r²SCAN run on Co2O(PO4) [I41/amd], (103) surface, ending in O over P finished: electron work function = 7.5 eV
r²SCAN run on D022 tantalum trialuminide(1 1 2) [I4/mmm, #139], TaAl3-terminated, with TaAl3 beneath finished: electron work function = 4.4 eV; vs experiment: TaAl3 (phase not stated): work function 3 eV (1500 K, approximate)